DFT results

* LaCoNiAs2 (space group Cmme), P substituting for As (4-fold site), 1 in 12: PET-MAD-S 1.6 (machine-learned potential) substitution energy -0.6 eV
* tetragonal BaLaAu$_4$ (space group I-4m2), Cu substituting for Au (site 1 of 2), 1 out of 20: r2SCAN substitution energy 0.8 eV